- Si3Se4 (C2/m): HSE06 hybrid DFT density of states within about 0.2 eV of the Fermi energy 0.234 states/eV per atom
- TaMoRuNi5 (Pmm2): BLYP density of states within about 0.2 eV of the Fermi energy 1.165 states/eV per atom
- PtVGeSi (P4mm): GGA-PBEsol density of states within about 0.2 eV of the Fermi energy 0.651 states/eV per atom, isotropic shear modulus μ (Hill approximation) 70.87 GPa, Hill Young's modulus EH 186.9 GPa, C11 206.3 GPa, C12 145.5 GPa, C13 147.1 GPa
- barium silver germanide (BaAg2Ge2) (I4/mmm), under uniaxial strain of +1.6% in the [100] direction: GGA-PBEsol density of states within about 0.2 eV of the Fermi energy 0.363 states/eV per atom, total energy per atom referenced to zero strain 1.512 meV per atom, σ_uniaxial (tensile > 0) 1.486 GPa
- Ag9Cu (P4/m), -3% biaxial strain in the (100) plane: GGA-PBEsol density of states within about 0.2 eV of the Fermi energy 0.263 states/eV per atom, total energy per atom referenced to zero strain 13.19 meV per atom, average in-plane stress (tensile positive) -4.598 GPa
- scandium selenide (ScSe3) (Cmcm): r2SCAN+D3(BJ) density of states within about 0.2 eV of the Fermi energy 0.160 states/eV per atom
- ScBN2 (P21/m): DFT-LDA density of states within about 0.2 eV of the Fermi energy 0.360 states/eV per atom
- A15 V3Sn (Pm-3n), -1.5% biaxial strain in the (111) plane: r2SCAN-L (remark: doubtful: the average over energy may be far from the value at the Fermi level itself, and can even change the other way) density of states within about 0.2 eV of the Fermi energy 1.439 states/eV per atom
- hafnium telluride (HfTe) (P4/nmm), (001) plane strained biaxially by +3.6%: HISS density of states within about 0.2 eV of the Fermi energy 0.503 states/eV per atom, ⟨vF⟩ 3.005 10⁵ m/s
- Cr-Pd-Au compound CrPd6Au2 (C2/m): PBEsol+SOC density of states within about 0.2 eV of the Fermi energy 1.226 states/eV per atom, largest atomic spin magnetic moment 2.935 Bohr magnetons, maximum absolute m_orb over all atomic sites 0.061 Bohr magnetons
- Fe-Pt-Ni compound Fe2Pt3Ni2 (Cm): GGA-PBEsol density of states within about 0.2 eV of the Fermi energy 1.033 states/eV per atom, spin polarization near the Fermi level -47.97 %, largest atomic spin magnetic moment 2.907 Bohr magnetons
- uranium cobalt antimonide (UCoSb) (F-43m): BEEF-vdW (remark: doubtful) density of states within about 0.2 eV of the Fermi energy 2.032 states/eV per atom, ⟨vF⟩ 0.567 10⁵ m/s, spin polarization near the Fermi level 99.07 %, isotropic shear modulus μ (Hill approximation) 44.13 GPa, Hill Young's modulus EH 115.5 GPa, C11 206.3 GPa
- Mn-Co-Zn compound MnCoZn2 (P4/mmm): GGA-PBEsol density of states within about 0.2 eV of the Fermi energy 0.754 states/eV per atom, ⟨vF⟩ 3.243 10⁵ m/s, spin polarization near the Fermi level -50.72 %, largest atomic spin magnetic moment 3.045 Bohr magnetons, magnetocrystalline anisotropy energy (positive for an easy axis) 0.002 meV per atom, MCA energy density (+ easy axis, − easy plane) 0.023 MJ/m³
- Co-Rh-Ni-Ag compound Co2Rh2NiAg (Amm2): GGA-PBEsol density of states within about 0.2 eV of the Fermi energy 1.334 states/eV per atom, spin polarization near the Fermi level -33.93 %, largest atomic spin magnetic moment 1.824 Bohr magnetons
- Fe2Sb3 (R-3c), +1.5% biaxial strain in the (0001) plane: HSE06 hybrid DFT density of states within about 0.2 eV of the Fermi energy 0.318 states/eV per atom, spin polarization near the Fermi level 9.85 %, largest atomic spin magnetic moment 3.086 Bohr magnetons
- Cs2CrClBr5 (I4mm), (001) plane strained biaxially by +2.4%: SOGGA density of states within about 0.2 eV of the Fermi energy 1.108 states/eV per atom, spin polarization near the Fermi level 72.03 %, largest atomic spin magnetic moment 2.230 Bohr magnetons, total energy per atom referenced to zero strain 1.279 meV per atom, average in-plane stress (tensile positive) 0.221 GPa